Computed values

According to r²SCAN+rVV10, Ga2GeTe in I-42d, no. 122 has a ΔH_f of -0.23 eV atom⁻¹.
According to r²SCAN, the (1 1 0) SrAl12 surface in I4/mmm, no. 139 has a specific surface energy of 0.88 J m-2.
According to r²SCAN+rVV10, CrTi7S24 in Cm has a V/N of 18.6 Å3/atom.
According to r²SCAN+rVV10, Sr3WO6 in P21/c has a bulk elastic modulus of 121 GPa.
At the r²SCAN level, Ag2BeSnS4 in I-4, no. 82 shows an electronic contribution to the dielectric constant from r2SCAN of 6.70.
According to HSE, Pb15NbTe24 in P1, no. 1 has a computed E_gap of 0.64 eV.
According to r²SCAN, the (111) surface of Zr2Co3Ge4 in Cmce (no spin) has a specific surface energy of 1.63 J m-2.
At the r²SCAN+rVV10 level, Ba2CuGa in R3m, no. 160 shows a ΔH_f of -0.24 eV atom⁻¹.
According to r²SCAN, Zr2CN in P4/mmm has a V/N of 12.6 Å3/atom.
According to a fit to the RPA's screening (on r²SCAN's bands), Sr2(O2)F2 in C2/m, no. 12 has a reciprocal screening length of 1.45 Å⁻¹.
According to r²SCAN, Nb3Be3C in Fd-3m has a magnetic moment per atom of 0.00 μB/atom.
At the r²SCAN level, the (1 1 0) HfZn2Ge surface in P4/mmm, no. 123 shows an electron work function of 3.99 eV.